Computed values

crystal & space group & functional & result \\
\hline
Ca5Au4Ga & P4/mmm & r2SCAN meta-GGA & unscreened Drude ħω_p 6.00 eV; lowest principal unscreened plasma frequency 5.17 eV; lowest plasmon excitation energy 10.91 eV; −Re(ε)/Im(ε) at a wavelength of 633 nm 1.5; α_s (opaque sample) 28 %; light transmittance τ_v of a 10 nm layer 57 % \\
Sc2TaRu3 & Cmmm & r2SCAN meta-GGA & unscreened Drude ħω_p 5.23 eV; lowest principal unscreened plasma frequency 4.67 eV; lowest plasmon excitation energy 12.16 eV; α_s (opaque sample) 46 %; light transmittance τ_v of a 10 nm layer 20 %; hyperbolic spectral bandwidth Δ(ħω) 0.00 eV \\